## amorphous Ga-Zn mixed oxide with a molar Ga-to-Zn ratio of 2:1, O atom (neighbours Ga at 1.90 Å (which has 3 O), Zn at 1.99 Å (4 O), Ga at 2.14 Å (5 O), Zn at 2.15 Å (4 O); 5.56 Å from the defect) at an O vacancy holding one H (charge 0; as H on metal; the missing O was bonded to 2 Ga and 1 Zn; nearest metals Ga at 1.8 Å, Ga at 1.8 Å, Zn at 2.2 Å, Ga at 3.0 Å and Zn at 3.1 Å)
LAK on r²SCAN geometries results
remark: a learned potential made the glass; this form is never the stable one in HSE06
s contribution to the local spin moment in the PAW sphere: 0.005 electrons
n_p↑ − n_p↓ within the atomic PAW sphere: 0.053 electrons

## amorphous InGaZnO4, In atom (neighbours O at 2.07, 2.08, 2.08, 2.16 and 2.17 Å; nearest metal Ga at 3.05 Å; 2.6 Å from the defect) at an O vacancy holding one H (charge 0; as H on metal; the missing O was bonded to 3 In and 1 Zn; nearest metals Zn at 1.8 Å, In at 2.2 Å, In at 2.4 Å, In at 2.6 Å and Zn at 3.0 Å)
HSE06 on r²SCAN geometries results
remark: a learned potential made the glass; it may ionize in a larger cell; this form is never the stable one in HSE06
s contribution to the local spin moment in the PAW sphere: 0.006 electrons
n_p↑ − n_p↓ within the atomic PAW sphere: 0.003 electrons
d spin density integrated over the atom's PAW sphere: 0.001 electrons

## a-InGaZnO (In:Ga:Zn = 2:1:1), Ga atom (neighbours O at 1.79, 1.82 and 1.84 Å; H at 1.73 Å; nearest metal Zn at 3.15 Å; 1.73 Å from the defect) at an O vacancy holding one H (charge 0; as H on metal; the missing O was bonded to 2 In and 1 Ga; nearest metals In at 1.7 Å, Ga at 2.0 Å, In at 2.2 Å, Zn at 3.8 Å and In at 3.9 Å)
DFT-r2SCAN results
remark: a learned potential made the glass; it may ionize in a larger cell; this form is never the stable one in HSE06
s contribution to the local spin moment in the PAW sphere: 0.009 electrons
n_p↑ − n_p↓ within the atomic PAW sphere: 0.026 electrons
d spin density integrated over the atom's PAW sphere: 0.006 electrons

## amorphous In-Zn mixed oxide with a molar In-to-Zn ratio of 1:5, Zn atom (neighbours O at 1.86, 1.94 and 1.98 Å; nearest metal Zn at 2.62 Å; 2.21 Å from the defect) at an O vacancy with one H 2.7 Å away (charge 0; as H on metal; the missing O was bonded to 1 In and 2 Zn; the metals nearest to the vacant site are In at 1.7 Å, Zn at 2.2 Å, Zn at 2.5 Å, Zn at 2.6 Å and Zn at 3.1 Å)
LAK on r²SCAN geometries results
remark: a learned potential made the glass; this form is never the stable one in HSE06
s contribution to the local spin moment in the PAW sphere: 0.001 electrons
n_p↑ − n_p↓ within the atomic PAW sphere: 0.020 electrons
d spin density integrated over the atom's PAW sphere: 0.019 electrons

## a-InGaZnO (In:Ga:Zn = 1:4:1), O atom (neighbours Ga at 1.99 Å (which has 4 O), Zn at 2.09 Å (4 O), In at 2.17 Å (5 O), Ga at 2.24 Å (6 O), In at 2.58 Å (5 O); 2.97 Å from the defect) at an O vacancy holding one H (charge 0; as H on metal; the missing O was bonded to 1 In, 1 Ga and 1 Zn; nearest metals In at 1.9 Å, Ga at 1.9 Å, Zn at 2.3 Å, Ga at 3.5 Å and Ga at 3.7 Å)
HSE06 on r²SCAN geometries results
remark: a learned potential made the glass; it may ionize in a larger cell; this form is never the stable one in HSE06
s contribution to the local spin moment in the PAW sphere: 0.016 electrons
n_p↑ − n_p↓ within the atomic PAW sphere: 0.051 electrons

## amorphous In-Ga mixed oxide with a molar In-to-Ga ratio of 1:5, Ga atom (neighbours O at 1.79, 1.88 and 1.90 Å; nearest metal Ga at 2.96 Å; 2.49 Å from the defect) with the most spin in its sphere at an O vacancy holding one H (charge 0; as H on metal; the missing O was bonded to 4 Ga; nearest metals Ga at 1.9 Å, Ga at 2.1 Å, Ga at 2.5 Å, Ga at 2.5 Å and Ga at 2.6 Å)
LAK on r²SCAN geometries results
remark: a learned potential made the glass; it may ionize in a larger cell; this form is never the stable one in HSE06
s contribution to the local spin moment in the PAW sphere: 0.130 electrons
n_p↑ − n_p↓ within the atomic PAW sphere: 0.116 electrons
d spin density integrated over the atom's PAW sphere: 0.008 electrons

## amorphous In-Zn oxide (In:Zn = 5:1), H atom (neighbours Zn at 1.75 Å (which has 3 O), In at 2.20 Å (4 O); nearest O at 2.38 and 2.74 Å) at interstitial H (charge 0; as H on metal; nearest metals Zn at 1.8 Å, In at 2.2 Å, In at 2.8 Å, In at 3.0 Å and Zn at 3.1 Å)
HSE06 on r²SCAN geometries results
remark: a learned potential made the glass; the structure isn't a minimum in HSE06; this form is never the stable one in HSE06
s contribution to the local spin moment in the PAW sphere: 0.212 electrons

## amorphous Ga-Zn oxide (Ga:Zn = 1:1), O atom (neighbours Ga at 1.85 Å (which has 4 O), Zn at 1.87 Å (3 O), Zn at 1.95 Å (4 O); 3.61 Å from the defect) at an O vacancy holding one H (charge 0; as H on metal; the missing O was bonded to 2 Ga and 2 Zn; nearest metals Ga at 1.7 Å, Ga at 1.9 Å, Zn at 2.2 Å, Zn at 2.4 Å and Zn at 3.5 Å)
HSE06 on r²SCAN geometries results
remark: a learned potential made the glass; this form is never the stable one in HSE06
s contribution to the local spin moment in the PAW sphere: 0.007 electrons
n_p↑ − n_p↓ within the atomic PAW sphere: 0.053 electrons

## a-InGaZnO (In:Ga:Zn = 1:1:2), Ga atom (neighbours O at 1.83, 1.85, 1.88 and 1.91 Å; nearest metal Zn at 3.17 Å; 4.55 Å from the defect) at an O vacancy holding one H (charge 0; as H on metal; the missing O was bonded to 2 Ga and 1 Zn; nearest metals Ga at 1.5 Å, Zn at 2.0 Å, In at 3.0 Å, Zn at 3.2 Å and Zn at 3.3 Å)
HSE06 on r²SCAN geometries results
remark: a learned potential made the glass; this form is never the stable one in HSE06
s contribution to the local spin moment in the PAW sphere: 0.006 electrons
n_p↑ − n_p↓ within the atomic PAW sphere: 0.005 electrons
d spin density integrated over the atom's PAW sphere: 0.001 electrons

## amorphous In-Ga mixed oxide with a molar In-to-Ga ratio of 1:2, O atom (neighbours Ga at 1.82 Å (which has 5 O), Ga at 1.90 Å (5 O), In at 2.14 Å (4 O); 3.18 Å from the defect) at an O vacancy holding one H (charge 0; as H on metal; the missing O was bonded to 1 In and 3 Ga; nearest metals Ga at 1.4 Å, Ga at 2.2 Å, In at 2.3 Å, Ga at 2.7 Å and Ga at 3.3 Å)
DFT-r2SCAN results
remark: a learned potential made the glass; it may ionize in a larger cell; this form is never the stable one in HSE06
s contribution to the local spin moment in the PAW sphere: 0.010 electrons
n_p↑ − n_p↓ within the atomic PAW sphere: 0.053 electrons

## amorphous Ga-Zn mixed oxide with a molar Ga-to-Zn ratio of 5:1, Ga atom (neighbours O at 1.82, 1.84 and 1.90 Å; H at 1.80 Å; nearest metal Ga at 2.70 Å; 1.58 Å from the defect) at an O vacancy holding one H (charge 0; as H on metal; the missing O was bonded to 3 Ga and 1 Zn; nearest metals Ga at 1.6 Å, Ga at 1.9 Å, Ga at 2.0 Å, Zn at 2.6 Å and Ga at 3.5 Å)
LAK on r²SCAN geometries results
remark: a learned potential made the glass; this form is never the stable one in HSE06
s contribution to the local spin moment in the PAW sphere: 0.021 electrons
n_p↑ − n_p↓ within the atomic PAW sphere: 0.041 electrons
d spin density integrated over the atom's PAW sphere: 0.019 electrons

## a-InGaZnO (In:Ga:Zn = 1:2:1), In atom (neighbours O at 2.11, 2.12, 2.14 and 2.18 Å; H at 1.98 Å; nearest metal Ga at 3.18 Å; 1.98 Å from the defect) at an O vacancy holding one H (charge 0; as H on metal; the missing O was bonded to 1 In, 1 Ga and 1 Zn; nearest metals Zn at 1.7 Å, Ga at 2.0 Å, In at 2.6 Å, Ga at 3.1 Å and Ga at 3.3 Å)
DFT-r2SCAN results
remark: a learned potential made the glass; it may ionize in a larger cell; this form is never the stable one in HSE06
s contribution to the local spin moment in the PAW sphere: 0.036 electrons
n_p↑ − n_p↓ within the atomic PAW sphere: 0.018 electrons
d spin density integrated over the atom's PAW sphere: 0.005 electrons